{"formula": "Al4Ga3Ba2Ge", "sg": "P-4m2", "xc": "DFT-PBEsol", "lowest ω_opt(Γ) (< 0 if imaginary) [cm^-1]": 63.49}
{"formula": "NbNi5", "sg": "C2/m", "xc": "PET-OMat-S (machine-learned potential)", "lowest ω_opt(Γ) (< 0 if imaginary) [cm^-1]": 152.2}
{"formula": "C5H4N2Se2", "sg": "P21/m", "xc": "rVV10", "lowest ω_opt(Γ) (< 0 if imaginary) [cm^-1]": -42.23}
{"formula": "AlInZrV", "sg": "P4mm", "xc": "PET-OMAD-S (machine-learned potential)", "lowest ω_opt(Γ) (< 0 if imaginary) [cm^-1]": 109.5}
{"formula": "C4H4As8", "sg": "P21/c", "xc": "SevenNet-l3i5+D3(BJ) (machine-learned potential)", "remark": "doubtful: it relaxed to a cell whose proportions differ from the given one's by over 8%", "lowest ω_opt(Γ) (< 0 if imaginary) [cm^-1]": 21.42}
{"formula": "Cd6Cs3Rb3AsP5", "sg": "P31m", "xc": "PET-OMat-S (machine-learned potential)", "lowest ω_opt(Γ) (< 0 if imaginary) [cm^-1]": 31.14}
{"formula": "ZnKRbTe", "sg": "F-43m", "xc": "PET-MAD-S 1.6 (machine-learned potential)", "lowest ω_opt(Γ) (< 0 if imaginary) [cm^-1]": 43.66}
{"formula": "PtIrCa2O6", "sg": "P-3m1", "xc": "MACE-MPA-0 (machine-learned potential)", "lowest ω_opt(Γ) (< 0 if imaginary) [cm^-1]": -181.7}
{"formula": "ZnBe3S2Te2", "sg": "P3m1", "xc": "DFT-PBEsol", "lowest ω_opt(Γ) (< 0 if imaginary) [cm^-1]": 44.03}
{"formula": "CaZrO3 (calcium zirconate)", "sg": "P4/mbm", "xc": "rigid-ion Morse (force field)", "lowest ω_opt(Γ) (< 0 if imaginary) [cm^-1]": -27.91}
{"formula": "FePd2Co2Pt4", "sg": "Cm", "xc": "PET-OMat-S (machine-learned potential)", "lowest ω_opt(Γ) (< 0 if imaginary) [cm^-1]": 73.51}
{"formula": "C2H5Cl", "sg": "P21/c", "xc": "HSE06+D3(BJ)", "lowest ω_opt(Γ) (< 0 if imaginary) [cm^-1]": 14.81}
{"formula": "Cu3V", "sg": "Fm-3m", "xc": "DFT-HSE06", "lowest ω_opt(Γ) (< 0 if imaginary) [cm^-1]": 176.6}
{"formula": "AlIrF6", "sg": "R-3", "xc": "DFT-PBEsol", "lowest ω_opt(Γ) (< 0 if imaginary) [cm^-1]": 154.8, "average electronic part of the relative permittivity": 2.781, "mean long-wavelength refractive index": 1.668, "signed birefringence (nε − nω)": 0.043}
{"formula": "Ga2TlAg3S6", "sg": "I-4", "xc": "PET-OMAD-S (machine-learned potential)", "lowest ω_opt(Γ) (< 0 if imaginary) [cm^-1]": 31.26}
{"formula": "AgNa2CsO2", "sg": "I4/mmm", "xc": "DFT (LDA)", "lowest ω_opt(Γ) (< 0 if imaginary) [cm^-1]": 65.12}
{"formula": "Mg2HfAu2Ga2", "sg": "R-3m", "xc": "PET-OMat-S (machine-learned potential)", "lowest ω_opt(Γ) (< 0 if imaginary) [cm^-1]": 65.58}
{"formula": "HfAgBaNaS4", "sg": "I-4", "xc": "DFT-PBEsol", "lowest ω_opt(Γ) (< 0 if imaginary) [cm^-1]": 28.43, "average electronic part of the relative permittivity": 5.732, "mean long-wavelength refractive index": 2.394}
{"formula": "Co6TiTaSc4", "sg": "I4/mmm", "xc": "SevenNet-0 (machine-learned potential)", "lowest ω_opt(Γ) (< 0 if imaginary) [cm^-1]": 50.63}
{"formula": "Ni4Co2FeMn", "sg": "Pmm2", "xc": "SevenNet-0 (machine-learned potential)", "lowest ω_opt(Γ) (< 0 if imaginary) [cm^-1]": 115.2}
{"formula": "Ag5Y", "sg": "C2/m", "xc": "SevenNet-0 (machine-learned potential)", "lowest ω_opt(Γ) (< 0 if imaginary) [cm^-1]": 60.18}
{"formula": "NbTiO4", "sg": "C2/m", "xc": "SevenNet-0 (machine-learned potential)", "lowest ω_opt(Γ) (< 0 if imaginary) [cm^-1]": 93.38}
{"formula": "TaLaPb2O6", "sg": "R-3", "xc": "SevenNet-l3i5 (machine-learned potential)", "lowest ω_opt(Γ) (< 0 if imaginary) [cm^-1]": 41.14}
{"formula": "BAl3N2As2", "sg": "Cmm2", "xc": "PET-OMat-S (machine-learned potential)", "lowest ω_opt(Γ) (< 0 if imaginary) [cm^-1]": -138.3}